Relaxed structures from a DFT study of these cases:
- a 2-atom Al cluster on θ-TaN(0001), with a full layer of NH in the places of the next N
- a single Al adatom on θ-TaN(0001), with a full layer of NH in the places of the next N
- a 3-atom Al cluster on θ-TaN(0001), with a full layer of NH in the places of the next N
- a 4-atom Al cluster on θ-TaN(0001), with a full layer of NH in the places of the next N
- a 5-atom Al cluster on θ-TaN(0001), with a full layer of NH in the places of the next N
- a 6-atom Al cluster on θ-TaN(0001), with a full layer of NH in the places of the next N

They can include metastable forms and reference structures, such as a clean host or a free molecule. Learned potentials proposed many of the starting structures, and made any amorphous part.

A slab (AlH12N48Ta48, net moment 5.8 μB), relaxed in r2SCAN+rVV10 with the first 36 atoms held:
109
Lattice="10.1499 0 0 -5.0749 8.79 0 0 0 29.4" pbc="T T F"
Ta 0 0 2
Ta 5.075 0 2
Ta 2.537 1.465 2
Ta 7.612 1.465 2
Ta 0 2.93 2
Ta 5.075 2.93 2
Ta -2.538 4.395 2
Ta 2.537 4.395 2
Ta 0 5.86 2
Ta 5.075 5.86 2
Ta -2.538 7.325 2
Ta 2.537 7.325 2
N 3.383 0 3.44
N 8.458 0 3.44
N 0.846 1.465 3.44
N 5.921 1.465 3.44
N -1.692 2.93 3.44
N 3.383 2.93 3.44
N 0.846 4.395 3.44
N 5.921 4.395 3.44
N -1.692 5.86 3.44
N 3.383 5.86 3.44
N -4.229 7.325 3.44
N 0.846 7.325 3.44
Ta 0 0 4.88
Ta 5.075 0 4.88
Ta 2.537 1.465 4.88
Ta 7.612 1.465 4.88
Ta 0 2.93 4.88
Ta 5.075 2.93 4.88
Ta -2.538 4.395 4.88
Ta 2.537 4.395 4.88
Ta 0 5.86 4.88
Ta 5.075 5.86 4.88
Ta -2.538 7.325 4.88
Ta 2.537 7.325 4.88
N 3.383 0 6.314
N 8.458 0 6.314
N 0.845 1.465 6.314
N 5.92 1.465 6.316
N -1.692 2.93 6.314
N 3.384 2.931 6.314
N 0.846 4.395 6.316
N 5.92 4.395 6.314
N -1.692 5.86 6.314
N 3.384 5.859 6.314
N -4.229 7.325 6.316
N 0.845 7.325 6.314
Ta 5.073 0.001 7.769
Ta 2.538 1.465 7.768
Ta 7.612 1.467 7.769
Ta 0.001 2.929 7.769
Ta 5.074 2.932 7.77
Ta -2.538 4.395 7.769
Ta 2.539 4.395 7.77
Ta 0.001 5.861 7.769
Ta 5.074 5.858 7.77
Ta -2.538 7.323 7.769
Ta 2.537 7.325 7.769
Ta 5.073 8.789 7.769
N 3.376 0.003 9.179
N 0.852 1.46 9.179
N 5.915 1.475 9.183
N -1.691 2.937 9.179
N 3.384 2.932 9.179
N 0.858 4.395 9.183
N 5.918 4.395 9.179
N -1.691 5.853 9.179
N 3.384 5.858 9.179
N 0.851 7.329 9.179
N 5.915 7.315 9.183
N 3.376 8.787 9.179
Ta 5.075 0.005 10.64
Ta 2.539 1.467 10.63
Ta 7.607 1.467 10.641
Ta 0.004 2.933 10.64
Ta 5.087 2.909 10.648
Ta 2.512 4.395 10.648
Ta 7.609 4.395 10.631
Ta 0.004 5.856 10.641
Ta 5.087 5.882 10.648
Ta -2.543 7.323 10.64
Ta 2.539 7.323 10.631
Ta 5.076 8.785 10.64
N 3.386 0.003 11.877
N 5.93 1.448 11.883
N 0.847 1.469 11.877
N 8.455 2.929 11.877
N 0.826 4.394 11.883
N -1.696 5.861 11.877
N -4.219 7.343 11.883
N 0.846 7.322 11.877
N 3.386 8.787 11.877
N 3.411 2.978 12.038
N 5.865 4.395 12.038
N 3.411 5.812 12.038
H 3.041 2.336 12.743
H 6.607 4.394 12.743
H 3.039 6.453 12.743
H 8.456 0.047 12.889
H 0.806 1.439 12.888
H 5.928 1.451 12.895
H -1.649 2.908 12.888
H 0.83 4.395 12.895
H -1.651 5.882 12.889
H -4.22 7.341 12.895
H 0.805 7.351 12.888
H -1.694 8.743 12.888
Al 4.229 4.396 12.982

A slab (AlH12N48Ta48, net moment 0.9 μB), relaxed in RPBE with the first 36 atoms held:
109
Lattice="10.1499 0 0 -5.0749 8.79 0 0 0 29.4" pbc="T T F"
Ta 0 0 2
Ta 5.075 0 2
Ta 2.537 1.465 2
Ta 7.612 1.465 2
Ta 0 2.93 2
Ta 5.075 2.93 2
Ta -2.538 4.395 2
Ta 2.537 4.395 2
Ta 0 5.86 2
Ta 5.075 5.86 2
Ta -2.538 7.325 2
Ta 2.537 7.325 2
N 3.383 0 3.44
N 8.458 0 3.44
N 0.846 1.465 3.44
N 5.921 1.465 3.44
N -1.692 2.93 3.44
N 3.383 2.93 3.44
N 0.846 4.395 3.44
N 5.921 4.395 3.44
N -1.692 5.86 3.44
N 3.383 5.86 3.44
N -4.229 7.325 3.44
N 0.846 7.325 3.44
Ta 0 0 4.88
Ta 5.075 0 4.88
Ta 2.537 1.465 4.88
Ta 7.612 1.465 4.88
Ta 0 2.93 4.88
Ta 5.075 2.93 4.88
Ta -2.538 4.395 4.88
Ta 2.537 4.395 4.88
Ta 0 5.86 4.88
Ta 5.075 5.86 4.88
Ta -2.538 7.325 4.88
Ta 2.537 7.325 4.88
N 3.383 0 6.335
N 8.458 0 6.335
N 0.845 1.465 6.335
N 5.92 1.465 6.338
N -1.692 2.93 6.335
N 3.384 2.931 6.336
N 0.846 4.395 6.338
N 5.92 4.395 6.337
N -1.692 5.86 6.335
N 3.384 5.859 6.336
N -4.23 7.325 6.338
N 0.845 7.325 6.335
Ta 5.073 0.001 7.812
Ta 2.537 1.465 7.812
Ta 7.612 1.467 7.812
Ta 0.001 2.929 7.812
Ta 5.074 2.932 7.816
Ta -2.538 4.395 7.812
Ta 2.539 4.395 7.816
Ta 0.002 5.861 7.812
Ta 5.074 5.858 7.816
Ta -2.538 7.323 7.812
Ta 2.537 7.325 7.812
Ta 5.073 8.789 7.812
N 3.376 0.002 9.242
N 0.851 1.46 9.242
N 5.914 1.476 9.249
N -1.69 2.937 9.242
N 3.384 2.932 9.245
N 0.858 4.395 9.249
N 5.918 4.395 9.245
N -1.69 5.853 9.242
N 3.384 5.858 9.245
N 0.851 7.33 9.242
N 5.914 7.314 9.249
N 3.376 8.788 9.242
Ta 5.073 0.002 10.726
Ta 2.537 1.465 10.715
Ta 7.611 1.467 10.726
Ta 0.003 2.93 10.726
Ta 5.086 2.91 10.741
Ta -2.538 4.395 10.715
Ta 2.514 4.395 10.741
Ta 0.003 5.86 10.726
Ta 5.086 5.88 10.741
Ta -2.539 7.323 10.726
Ta 2.537 7.325 10.715
Ta 5.074 8.787 10.726
N 3.385 0.004 11.987
N 5.932 1.446 11.992
N 0.848 1.469 11.986
N 8.453 2.93 11.987
N 0.824 4.395 11.992
N -1.696 5.86 11.987
N -4.218 7.344 11.992
N 0.848 7.321 11.987
N 3.385 8.786 11.986
N 3.409 2.975 12.152
N 5.868 4.395 12.152
N 3.409 5.815 12.152
H 3.035 2.325 12.855
H 6.618 4.395 12.855
H 3.034 6.464 12.855
H 8.452 0.044 13.003
H 0.811 1.438 13.003
H 5.93 1.448 13.01
H -1.651 2.913 13.003
H 0.827 4.395 13.01
H -1.651 5.877 13.003
H -4.22 7.342 13.01
H 0.81 7.352 13.003
H -1.697 8.746 13.003
Al 4.229 4.395 13.136

A slab (Al3H12N48Ta48, net moment 0.5 μB), relaxed in PBEsol with the first 36 atoms held:
111
Lattice="10.1499 0 0 -5.0749 8.79 0 0 0 29.4" pbc="T T F"
Ta 0 0 2
Ta 5.075 0 2
Ta 2.537 1.465 2
Ta 7.612 1.465 2
Ta 0 2.93 2
Ta 5.075 2.93 2
Ta -2.538 4.395 2
Ta 2.537 4.395 2
Ta 0 5.86 2
Ta 5.075 5.86 2
Ta -2.538 7.325 2
Ta 2.537 7.325 2
N 3.383 0 3.44
N 8.458 0 3.44
N 0.846 1.465 3.44
N 5.921 1.465 3.44
N -1.692 2.93 3.44
N 3.383 2.93 3.44
N 0.846 4.395 3.44
N 5.921 4.395 3.44
N -1.692 5.86 3.44
N 3.383 5.86 3.44
N -4.229 7.325 3.44
N 0.846 7.325 3.44
Ta 0 0 4.88
Ta 5.075 0 4.88
Ta 2.537 1.465 4.88
Ta 7.612 1.465 4.88
Ta 0 2.93 4.88
Ta 5.075 2.93 4.88
Ta -2.538 4.395 4.88
Ta 2.537 4.395 4.88
Ta 0 5.86 4.88
Ta 5.075 5.86 4.88
Ta -2.538 7.325 4.88
Ta 2.537 7.325 4.88
N 3.384 0.001 6.312
N 8.457 0 6.311
N 0.846 1.466 6.312
N 5.921 1.464 6.312
N -1.692 2.929 6.313
N 3.383 2.931 6.31
N 0.845 4.395 6.312
N 5.92 4.395 6.311
N -1.691 5.86 6.311
N 3.383 5.86 6.311
N -4.229 7.325 6.311
N 0.845 7.325 6.313
Ta 0 0.001 7.754
Ta 5.073 0.002 7.76
Ta 2.538 1.466 7.755
Ta 7.611 1.464 7.757
Ta 0.002 2.93 7.76
Ta 5.075 2.929 7.754
Ta -2.538 4.394 7.756
Ta 2.536 4.395 7.754
Ta 0 5.859 7.757
Ta 5.073 5.858 7.755
Ta -2.537 7.326 7.754
Ta 2.537 7.325 7.756
N 3.378 0.004 9.171
N 8.457 0.001 9.172
N 0.852 1.463 9.171
N 5.917 1.471 9.172
N -1.687 2.928 9.179
N 3.385 2.934 9.169
N 0.852 4.395 9.172
N 5.919 4.389 9.17
N -1.691 5.86 9.172
N 3.379 5.856 9.17
N 0.842 7.329 9.179
N 5.918 7.322 9.17
Ta 2.533 1.458 10.618
Ta 7.609 1.463 10.62
Ta -0.029 2.927 10.634
Ta 5.091 2.926 10.609
Ta -2.539 4.398 10.614
Ta 2.526 4.407 10.608
Ta -0.001 5.857 10.62
Ta 5.094 5.893 10.616
Ta -2.538 7.323 10.608
Ta 2.54 7.325 10.614
Ta 0.012 8.764 10.634
Ta 5.073 8.789 10.608
N 8.459 0 11.868
N 8.427 2.928 11.875
N -1.692 5.861 11.868
N -4.216 7.347 11.866
N 0.859 7.297 11.875
N 3.417 0.044 11.983
N 0.867 1.517 11.983
N 5.826 1.452 12.011
N 3.398 2.955 12.025
N 0.882 4.307 12.011
N 5.868 4.396 11.986
N 3.41 5.815 11.986
H 0.527 0.847 12.695
H 6.578 1.483 12.719
H 6.606 4.358 12.71
H 0.532 4.973 12.719
H 3.008 6.435 12.71
H -2.068 8.205 12.695
H 8.463 0.003 12.89
H -1.611 2.929 12.892
Al 4.251 4.434 12.949
H -1.692 5.866 12.89
H 5.884 7.262 12.883
H 0.804 7.394 12.892
Al 4.163 1.446 13.067
Al 1.708 2.864 13.067
H 4.353 4.609 14.53

A slab (Al4H12N48Ta48, net moment 0.3 μB), relaxed in PBEsol with the first 36 atoms held:
112
Lattice="10.1499 0 0 -5.0749 8.79 0 0 0 29.4" pbc="T T F"
Ta 0 0 2
Ta 5.075 0 2
Ta 2.537 1.465 2
Ta 7.612 1.465 2
Ta 0 2.93 2
Ta 5.075 2.93 2
Ta -2.538 4.395 2
Ta 2.537 4.395 2
Ta 0 5.86 2
Ta 5.075 5.86 2
Ta -2.538 7.325 2
Ta 2.537 7.325 2
N 3.383 0 3.44
N 8.458 0 3.44
N 0.846 1.465 3.44
N 5.921 1.465 3.44
N -1.692 2.93 3.44
N 3.383 2.93 3.44
N 0.846 4.395 3.44
N 5.921 4.395 3.44
N -1.692 5.86 3.44
N 3.383 5.86 3.44
N -4.229 7.325 3.44
N 0.846 7.325 3.44
Ta 0 0 4.88
Ta 5.075 0 4.88
Ta 2.537 1.465 4.88
Ta 7.612 1.465 4.88
Ta 0 2.93 4.88
Ta 5.075 2.93 4.88
Ta -2.538 4.395 4.88
Ta 2.537 4.395 4.88
Ta 0 5.86 4.88
Ta 5.075 5.86 4.88
Ta -2.538 7.325 4.88
Ta 2.537 7.325 4.88
N 3.383 0 6.312
N 8.458 0 6.312
N 0.845 1.465 6.312
N 5.921 1.465 6.311
N -1.692 2.929 6.311
N 3.382 2.93 6.311
N 0.845 4.395 6.312
N 5.92 4.395 6.309
N -1.692 5.861 6.311
N 3.383 5.86 6.311
N -4.229 7.325 6.311
N 0.846 7.325 6.312
Ta 5.075 0.001 7.757
Ta 2.537 1.465 7.756
Ta 7.611 1.466 7.759
Ta -0.001 2.93 7.757
Ta 5.074 2.93 7.75
Ta -2.537 4.395 7.751
Ta 2.539 4.395 7.759
Ta 0 5.861 7.756
Ta 5.075 5.86 7.753
Ta -2.539 7.323 7.758
Ta 2.538 7.324 7.757
Ta -5.075 8.789 7.757
N 8.457 0.002 9.18
N 0.845 1.465 9.175
N 5.92 1.468 9.171
N 3.384 2.931 9.169
N 8.455 2.932 9.171
N 0.849 4.395 9.179
N 5.921 4.394 9.158
N -1.693 5.859 9.169
N 3.388 5.859 9.172
N 0.845 7.326 9.175
N 5.919 7.321 9.172
N -1.693 8.787 9.179
Ta 5.082 0.002 10.62
Ta 7.633 1.428 10.629
Ta 2.533 1.472 10.616
Ta -0.006 2.924 10.62
Ta 5.063 2.922 10.601
Ta -2.525 4.401 10.601
Ta 2.498 4.396 10.63
Ta -0.004 5.868 10.616
Ta 5.072 5.864 10.615
Ta 2.533 7.316 10.617
Ta -2.519 7.359 10.63
Ta -5.066 8.789 10.617
N 3.401 0.033 11.875
N 0.845 1.466 11.872
N 0.808 4.396 11.875
N 0.845 7.326 11.872
N 3.402 8.756 11.874
N 5.956 1.532 12.019
N 8.382 2.932 12.019
N 3.421 2.998 11.995
N 5.923 4.391 11.976
N 3.421 5.795 12.004
N -1.77 5.861 11.995
N -4.192 7.26 12.004
H 5.516 0.889 12.703
H 3.097 2.31 12.698
H -0.99 2.993 12.703
H -1.013 5.797 12.698
H 3.092 6.487 12.701
H 5.523 7.89 12.701
H 8.429 0.05 12.891
H 0.853 1.464 12.894
Al 6.746 2.965 12.939
H 0.915 4.398 12.892
H 0.843 7.319 12.894
H -1.729 8.732 12.892
Al 4.225 4.399 13.046
Al -3.384 5.866 13.047
H 6.652 3.129 14.618
Al 5.759 4.674 15.281

A slab (Al4H12N48Ta48), relaxed in PBEsol with the first 36 atoms held:
112
Lattice="10.1499 0 0 -5.0749 8.79 0 0 0 29.4" pbc="T T F"
Ta 0 0 2
Ta 5.075 0 2
Ta 2.537 1.465 2
Ta 7.612 1.465 2
Ta 0 2.93 2
Ta 5.075 2.93 2
Ta -2.538 4.395 2
Ta 2.537 4.395 2
Ta 0 5.86 2
Ta 5.075 5.86 2
Ta -2.538 7.325 2
Ta 2.537 7.325 2
N 3.383 0 3.44
N 8.458 0 3.44
N 0.846 1.465 3.44
N 5.921 1.465 3.44
N -1.692 2.93 3.44
N 3.383 2.93 3.44
N 0.846 4.395 3.44
N 5.921 4.395 3.44
N -1.692 5.86 3.44
N 3.383 5.86 3.44
N -4.229 7.325 3.44
N 0.846 7.325 3.44
Ta 0 0 4.88
Ta 5.075 0 4.88
Ta 2.537 1.465 4.88
Ta 7.612 1.465 4.88
Ta 0 2.93 4.88
Ta 5.075 2.93 4.88
Ta -2.538 4.395 4.88
Ta 2.537 4.395 4.88
Ta 0 5.86 4.88
Ta 5.075 5.86 4.88
Ta -2.538 7.325 4.88
Ta 2.537 7.325 4.88
N 3.382 0.001 6.316
N 8.458 0.001 6.319
N 0.845 1.464 6.319
N 5.922 1.467 6.316
N -1.691 2.929 6.319
N 3.383 2.929 6.316
N 0.846 4.393 6.316
N 5.921 4.396 6.316
N -1.693 5.859 6.316
N 3.382 5.86 6.316
N 0.847 7.325 6.316
N 5.918 7.326 6.316
Ta 5.077 0.003 7.752
Ta 10.147 0.001 7.759
Ta 2.537 1.465 7.755
Ta 7.614 1.466 7.759
Ta 0 2.928 7.759
Ta 5.078 2.932 7.751
Ta -2.537 4.395 7.755
Ta 2.538 4.391 7.751
Ta 0.001 5.857 7.752
Ta 5.071 5.862 7.752
Ta -2.541 7.326 7.753
Ta 2.537 7.325 7.755
N 8.457 0.004 9.191
N 0.842 1.462 9.191
N 5.926 1.474 9.177
N -1.688 2.928 9.191
N 3.393 2.922 9.18
N 0.851 4.386 9.177
N 5.922 4.407 9.18
N -1.69 5.86 9.176
N 3.372 5.855 9.18
N 0.845 7.327 9.176
N 5.91 7.325 9.177
N -1.693 8.788 9.176
Ta 0.016 0.026 10.634
Ta 7.627 1.437 10.634
Ta 2.541 1.45 10.625
Ta -0.031 2.931 10.634
Ta 5.077 2.925 10.602
Ta -2.526 4.406 10.624
Ta 2.532 4.395 10.602
Ta -0.004 5.866 10.602
Ta 5.077 5.864 10.602
Ta -2.531 7.326 10.603
Ta 2.522 7.329 10.624
Ta -0.003 8.784 10.602
N 3.392 0.002 11.875
N -1.698 5.867 11.875
N 0.842 7.317 11.875
N 5.943 1.519 11.976
N 0.899 1.55 12.023
N 8.358 2.934 12.023
N 0.882 4.349 11.976
N 5.862 7.317 11.976
N 3.43 8.702 12.023
N 3.449 2.937 12.058
N 5.882 4.448 12.057
N 3.355 5.801 12.056
H 5.552 0.857 12.671
H 3.756 2.172 12.688
H 0.504 5.018 12.672
H 6.396 5.096 12.684
H 2.542 5.908 12.692
H -3.521 7.309 12.674
H 8.139 0.477 12.808
H 0.591 0.95 12.806
H -1.118 2.967 12.807
H -1.623 5.871 12.895
H 0.804 7.377 12.895
H -1.717 8.726 12.896
Al 6.686 2.877 13.138
Al 1.687 3.026 13.138
Al 4.312 7.28 13.136
Al 4.233 4.395 13.333

A slab (Al4H12N48Ta48, net moment 4 μB), relaxed in r2SCAN+rVV10 with the first 36 atoms held:
112
Lattice="10.1499 0 0 -5.0749 8.79 0 0 0 29.4" pbc="T T F"
Ta 0 0 2
Ta 5.075 0 2
Ta 2.537 1.465 2
Ta 7.612 1.465 2
Ta 0 2.93 2
Ta 5.075 2.93 2
Ta -2.538 4.395 2
Ta 2.537 4.395 2
Ta 0 5.86 2
Ta 5.075 5.86 2
Ta -2.538 7.325 2
Ta 2.537 7.325 2
N 3.383 0 3.44
N 8.458 0 3.44
N 0.846 1.465 3.44
N 5.921 1.465 3.44
N -1.692 2.93 3.44
N 3.383 2.93 3.44
N 0.846 4.395 3.44
N 5.921 4.395 3.44
N -1.692 5.86 3.44
N 3.383 5.86 3.44
N -4.229 7.325 3.44
N 0.846 7.325 3.44
Ta 0 0 4.88
Ta 5.075 0 4.88
Ta 2.537 1.465 4.88
Ta 7.612 1.465 4.88
Ta 0 2.93 4.88
Ta 5.075 2.93 4.88
Ta -2.538 4.395 4.88
Ta 2.537 4.395 4.88
Ta 0 5.86 4.88
Ta 5.075 5.86 4.88
Ta -2.538 7.325 4.88
Ta 2.537 7.325 4.88
N 3.382 0.001 6.325
N 8.458 0.001 6.327
N 0.845 1.465 6.328
N 5.923 1.466 6.324
N -1.691 2.929 6.328
N 3.383 2.929 6.324
N 0.846 4.393 6.324
N 5.921 4.396 6.324
N -1.692 5.859 6.324
N 3.382 5.86 6.324
N 0.847 7.325 6.325
N 5.919 7.326 6.324
Ta 5.077 0.003 7.764
Ta 10.147 0.001 7.771
Ta 2.537 1.465 7.767
Ta 7.615 1.466 7.771
Ta 0 2.927 7.771
Ta 5.078 2.932 7.761
Ta -2.537 4.395 7.767
Ta 2.538 4.391 7.761
Ta 0.001 5.857 7.764
Ta 5.071 5.862 7.761
Ta -2.541 7.325 7.764
Ta 2.538 7.325 7.767
N 3.381 -0.001 9.196
N 8.459 0.003 9.212
N 0.843 1.464 9.213
N 5.927 1.475 9.197
N -1.69 2.927 9.213
N 3.391 2.925 9.197
N 0.851 4.385 9.197
N 5.921 4.405 9.198
N -1.69 5.859 9.195
N 3.375 5.856 9.198
N 0.846 7.327 9.196
N 5.909 7.326 9.197
Ta 2.54 1.451 10.649
Ta 5.074 2.923 10.62
Ta -2.526 4.405 10.649
Ta 2.531 4.399 10.62
Ta -0.005 5.866 10.627
Ta 5.082 5.863 10.62
Ta -2.53 7.326 10.627
Ta 2.524 7.33 10.649
Ta -0.002 8.784 10.627
Ta 0.018 0.027 10.661
Ta 7.627 1.436 10.661
Ta -0.033 2.932 10.66
N 3.393 0.001 11.901
N -1.697 5.867 11.902
N 0.842 7.317 11.902
N 5.947 1.529 12.017
N 0.887 4.34 12.017
N 5.853 7.316 12.017
N 0.909 1.564 12.072
N 3.452 2.949 12.116
N 8.341 2.935 12.073
N 5.871 4.445 12.115
N 3.366 5.79 12.116
N 3.437 8.686 12.073
H 5.564 0.872 12.704
H 3.756 2.156 12.689
H 0.508 5.001 12.702
H 6.4 5.107 12.69
H 2.529 5.925 12.69
H -3.534 7.313 12.701
H 8.135 0.472 12.828
H 0.601 0.949 12.827
H -1.121 2.974 12.827
H -1.622 5.877 12.914
H 0.795 7.377 12.913
H -1.713 8.719 12.913
Al 6.678 2.893 13.164
Al 1.702 3.027 13.167
Al 4.309 7.267 13.168
Al 4.229 4.393 13.35

A slab (Al4H12N48Ta48), relaxed in RPBE with the first 36 atoms held:
112
Lattice="10.1499 0 0 -5.0749 8.79 0 0 0 29.4" pbc="T T F"
Ta 0 0 2
Ta 5.075 0 2
Ta 2.537 1.465 2
Ta 7.612 1.465 2
Ta 0 2.93 2
Ta 5.075 2.93 2
Ta -2.538 4.395 2
Ta 2.537 4.395 2
Ta 0 5.86 2
Ta 5.075 5.86 2
Ta -2.538 7.325 2
Ta 2.537 7.325 2
N 3.383 0 3.44
N 8.458 0 3.44
N 0.846 1.465 3.44
N 5.921 1.465 3.44
N -1.692 2.93 3.44
N 3.383 2.93 3.44
N 0.846 4.395 3.44
N 5.921 4.395 3.44
N -1.692 5.86 3.44
N 3.383 5.86 3.44
N -4.229 7.325 3.44
N 0.846 7.325 3.44
Ta 0 0 4.88
Ta 5.075 0 4.88
Ta 2.537 1.465 4.88
Ta 7.612 1.465 4.88
Ta 0 2.93 4.88
Ta 5.075 2.93 4.88
Ta -2.538 4.395 4.88
Ta 2.537 4.395 4.88
Ta 0 5.86 4.88
Ta 5.075 5.86 4.88
Ta -2.538 7.325 4.88
Ta 2.537 7.325 4.88
N 3.382 0.001 6.344
N 8.458 0.001 6.347
N 0.845 1.464 6.347
N 5.922 1.467 6.344
N -1.691 2.929 6.347
N 3.383 2.929 6.345
N 0.846 4.393 6.344
N 5.921 4.396 6.345
N -1.692 5.859 6.344
N 3.382 5.86 6.345
N 0.847 7.325 6.344
N 5.918 7.326 6.344
Ta 5.077 0.003 7.804
Ta 10.147 0.001 7.813
Ta 2.537 1.465 7.809
Ta 7.614 1.467 7.813
Ta 0 2.927 7.813
Ta 5.078 2.933 7.806
Ta -2.537 4.395 7.809
Ta 2.538 4.391 7.806
Ta 0.002 5.857 7.804
Ta 5.071 5.861 7.806
Ta -2.542 7.325 7.804
Ta 2.537 7.325 7.809
N 3.38 0 9.253
N 8.458 0.005 9.274
N 0.842 1.463 9.274
N 5.925 1.476 9.258
N -1.688 2.928 9.274
N 3.393 2.925 9.263
N 0.853 4.385 9.259
N 5.92 4.406 9.263
N -1.69 5.858 9.253
N 3.373 5.854 9.263
N 0.847 7.328 9.253
N 5.908 7.323 9.259
Ta 0.014 0.025 10.745
Ta 7.626 1.44 10.744
Ta 2.538 1.45 10.734
Ta -0.029 2.93 10.745
Ta 5.076 2.923 10.713
Ta -2.525 4.403 10.734
Ta 2.531 4.398 10.713
Ta -0.004 5.867 10.702
Ta 5.08 5.864 10.713
Ta -2.53 7.325 10.702
Ta 2.524 7.332 10.734
Ta -0.004 8.784 10.702
N -1.694 5.869 11.999
N 0.839 7.319 11.999
N -1.683 8.787 11.999
N 5.947 1.523 12.123
N 0.882 4.343 12.123
N 5.857 7.32 12.123
N 0.905 1.555 12.175
N 3.455 2.937 12.226
N 8.35 2.937 12.175
N 5.879 4.453 12.225
N 3.352 5.796 12.225
N 3.431 8.694 12.175
H 5.561 0.853 12.803
H 3.759 2.152 12.816
H 0.495 5.012 12.804
H 6.411 5.108 12.812
H 2.522 5.923 12.818
H -3.521 7.32 12.805
H 8.13 0.483 12.934
H 0.592 0.94 12.935
H -1.111 2.973 12.935
H -1.616 5.884 13.015
H 0.788 7.379 13.015
H -1.709 8.713 13.015
Al 6.678 2.879 13.327
Al 1.692 3.031 13.325
Al 4.316 7.274 13.325
Al 4.231 4.396 13.514

A slab (Al5H12N48Ta48), relaxed in PBEsol with the first 36 atoms held:
113
Lattice="10.1499 0 0 -5.0749 8.79 0 0 0 29.4" pbc="T T F"
Ta 0 0 2
Ta 5.075 0 2
Ta 2.537 1.465 2
Ta 7.612 1.465 2
Ta 0 2.93 2
Ta 5.075 2.93 2
Ta -2.538 4.395 2
Ta 2.537 4.395 2
Ta 0 5.86 2
Ta 5.075 5.86 2
Ta -2.538 7.325 2
Ta 2.537 7.325 2
N 3.383 0 3.44
N 8.458 0 3.44
N 0.846 1.465 3.44
N 5.921 1.465 3.44
N -1.692 2.93 3.44
N 3.383 2.93 3.44
N 0.846 4.395 3.44
N 5.921 4.395 3.44
N -1.692 5.86 3.44
N 3.383 5.86 3.44
N -4.229 7.325 3.44
N 0.846 7.325 3.44
Ta 0 0 4.88
Ta 5.075 0 4.88
Ta 2.537 1.465 4.88
Ta 7.612 1.465 4.88
Ta 0 2.93 4.88
Ta 5.075 2.93 4.88
Ta -2.538 4.395 4.88
Ta 2.537 4.395 4.88
Ta 0 5.86 4.88
Ta 5.075 5.86 4.88
Ta -2.538 7.325 4.88
Ta 2.537 7.325 4.88
N 8.458 0 6.316
N 0.846 1.465 6.316
N 5.919 1.465 6.318
N -1.692 2.93 6.316
N 3.383 2.93 6.316
N 0.846 4.396 6.317
N 5.919 4.396 6.318
N -1.692 5.861 6.316
N 3.384 5.861 6.318
N 0.846 7.326 6.317
N 5.921 7.324 6.319
N -1.691 8.788 6.318
Ta -0.001 -0.001 7.755
Ta 2.539 1.463 7.754
Ta 7.611 1.465 7.754
Ta 0.001 2.932 7.754
Ta 5.073 2.929 7.756
Ta 2.538 4.396 7.753
Ta 7.61 4.396 7.753
Ta 0.001 5.862 7.753
Ta 5.074 5.859 7.759
Ta -2.538 7.324 7.757
Ta 2.539 7.329 7.755
Ta -0.001 8.789 7.758
N 8.46 0.002 9.178
N 0.85 1.463 9.179
N 5.911 1.466 9.182
N -1.694 2.935 9.176
N 3.379 2.929 9.179
N 0.849 4.4 9.174
N 5.916 4.392 9.183
N -1.69 5.862 9.182
N 3.38 5.869 9.185
N 0.853 7.326 9.185
N 5.922 7.319 9.187
N -1.692 8.782 9.188
Ta 0.01 0.016 10.611
Ta 5.079 0.009 10.636
Ta 2.541 1.461 10.602
Ta 7.621 1.498 10.615
Ta 0.003 2.933 10.615
Ta 5.091 2.896 10.624
Ta -2.54 4.4 10.599
Ta 2.541 4.377 10.61
Ta -0.007 5.847 10.602
Ta 5.075 5.856 10.645
Ta -2.584 7.32 10.623
Ta 2.545 7.33 10.614
N 0.858 1.478 11.877
N -1.684 2.958 11.874
N 8.44 0.046 11.997
N 5.964 1.404 11.986
N 3.407 2.974 11.976
N 5.881 4.375 11.97
N 0.884 4.455 11.976
N -1.659 5.9 11.994
N 3.358 5.859 12.025
N 5.813 7.34 12.009
N -1.682 8.746 12.002
N 0.869 7.31 12.09
H 9.062 0.493 12.694
H 0.509 3.83 12.711
H 3.055 0.521 12.796
H 5.601 1.928 12.804
H 2.966 2.517 12.786
H 6.509 4.348 12.786
H -1.868 5.261 12.777
H -3.646 7.358 12.776
H 0.849 1.431 12.901
H 8.414 2.871 12.893
Al 1.715 5.825 13.009
Al -0.848 7.337 12.953
Al 4.289 4.352 13.138
Al 6.838 0.017 13.18
Al 4.285 7.083 13.316
H -1.09 7.28 14.523
H 1.428 5.587 14.556
